PBE+U gives RbKMn2F10 (Pmc21) an enthalpy of formation of -2.8 eV atom⁻¹.

DFT (PBE) predicts that Lu4NiAl12 (Im-3m) has an enthalpy of formation of -0.4 eV atom⁻¹.

PET-MAD-S 1.6 (machine-learned potential) gives W2Mo2SeTe7 (Pm) (remark: doubtful: it includes the strain energy of another functional's geometry) an enthalpy of formation of -0.3 eV atom⁻¹.

rSCAN predicts that Sn5Si9 (R3m) (remark: doubtful: it includes the strain energy of another functional's geometry) has an enthalpy of formation of 0.2 eV atom⁻¹.

WC predicts that RuTi2 (Fm-3m) has an enthalpy of formation of -0.1 eV atom⁻¹.

DFT (PBEsol) predicts that hexagonal boron nitride (remark: doubtful: it includes the strain energy of another functional's geometry) has an enthalpy of formation of -1.3 eV atom⁻¹. Experimentally, it has a formation enthalpy of -254 kJ/mol (hexagonal (graphite-like)).

MACE-MPA-0 (machine-learned potential) predicts that tin dioxide (C2221) has an enthalpy of formation of -1.5 eV atom⁻¹. In the lab, SnO2 (tetragonal, P42/mnm) shows a formation enthalpy of -580.7 kJ/mol (298 K).

DFT (PBE) predicts that Sc3Y2N5 (Immm) (remark: doubtful: it includes the strain energy of another functional's geometry) has an enthalpy of formation of -1.8 eV atom⁻¹.

DFT (PBEsol) predicts that RhCuAl2 (P4/mmm) has an enthalpy of formation of -0.6 eV atom⁻¹.

optB88-vdW gives CsRbSnF6 (P3m1) (remark: doubtful: it includes the strain energy of another functional's geometry) an enthalpy of formation of -3.0 eV atom⁻¹.

DFT (PBE) gives V3Pt (Pm-3n) an enthalpy of formation of -0.4 eV atom⁻¹.

DFT (PBE) predicts that SnSb2S2Te2 (I-4m2) has an enthalpy of formation of 0.0 eV atom⁻¹.